Compound; Space group; Method; F_vib(50 K) [meV/atom]; F_vib(100 K) [meV/atom]; F_vib(200 K) [meV/atom]; F_vib(298 K) [meV/atom]; F_vib(600 K) [meV/atom]; F_vib(1000 K) [meV/atom]
trigonal ZrGe2O6; P-31m; DFT (r2SCAN); 77; 76; 71; 58; -13; -161
cubic copper silicide Cu15Si4; I-43d; DFT (r2SCAN); 34; 31; 14; -14; -141; -369
triclinic C2H4LiNaO5; P-1; r²SCAN+rVV10; 160; 158; 149; 135; 64; -72
triclinic manganese tungsten selenide Mn2WSe4; P1; DFT (r2SCAN); 29; 25; 5; -26; -164; -406
garnet-type Na3Li3Cr2F12; -; r²SCAN+U; 57; 55; 45; 26; -69; -251
trigonal palladium fluoride PdF3; P321; DFT (r2SCAN); 47; 44; 30; 7; -103; -307
orthorhombic lithium oxide LiO2; Pbca; DFT (r2SCAN); 66; 64; 54; 35; -60; -241
tetragonal potassium platinum hydride K3PtH5; P4/mbm; DFT (r2SCAN); 108; 104; 89; 68; -29; -205
monoclinic FeCO3; C2/c; r²SCAN+U; 103; 102; 95; 82; 11; -133
MnIrS3; R-3; DFT (r2SCAN); 43; 40; 27; 4; -108; -315
rhombohedral KZn(BH4)3; R3; DFT (r2SCAN); 190; 188; 179; 166; 104; -16
monoclinic gallium chromium oxide GaCrO3; C2/c; r²SCAN+U; 77; 76; 70; 57; -15; -165
MgHg3Te4; P-43m; r²SCAN+rVV10; 16; 6; -30; -76; -264; -572
IrO2F; Cc; DFT (r2SCAN); 69; 68; 59; 44; -40; -205
cubic cobalt boride Co23B6; Fm-3m; DFT (r2SCAN); 51; 49; 38; 18; -82; -273
weberite-type Na2Te2O7; -; DFT (r2SCAN); 67; 66; 56; 39; -49; -220
SnNb2O6; C2/c; DFT (r2SCAN); 64; 62; 52; 35; -56; -231
monoclinic PdP2O7; P2_1/c; DFT (r2SCAN); 97; 96; 90; 78; 12; -127
hexagonal BaHfSi3O9; P-6c2; DFT (r2SCAN); 87; 85; 77; 62; -16; -172
tetragonal copper zinc aluminum selenide CuZn2AlSe4; I-42m; DFT (r2SCAN); 31; 27; 6; -24; -162; -403
monoclinic KAgP2O6; P2_1/c; DFT (r2SCAN); 83; 80; 68; 48; -45; -220
monoclinic BiBO3; P2_1/c; DFT (r2SCAN); 87; 85; 74; 56; -32; -199
orthorhombic potassium sodium gallium oxide KNa2GaO3; Pnma; DFT (r2SCAN); 51; 48; 35; 13; -93; -292
NiCu3; Cmmm; DFT (r2SCAN); 34; 32; 17; -9; -132; -353
Cu2HgSnTe3S; Cm; r²SCAN+rVV10; 22; 15; -13; -52; -216; -493
rhombohedral Mn3TeO6; R-3; r²SCAN+U; 63; 62; 52; 35; -54; -227
orthorhombic LaNi2AsN; Cmcm; DFT (r2SCAN); 38; 35; 20; -6; -127; -345
cubic sodium silver hafnium selenide NaAg3HfSe4; P-43m; r²SCAN+rVV10; 21; 13; -15; -55; -222; -503
alpha-NaAlH4; -; DFT (r2SCAN); 139; 138; 131; 119; 57; -69
trigonal intermetallic Cs3RbK2Bi2; P3m1; r²SCAN+rVV10; 7; -6; -50; -106; -322; -669
triclinic TlRe3Se4Cl2; P-1; r²SCAN+rVV10; 31; 26; 5; -27; -166; -410
Ba3HfIr2O9; P63/mmc; DFT (r2SCAN); 56; 54; 42; 21; -80; -271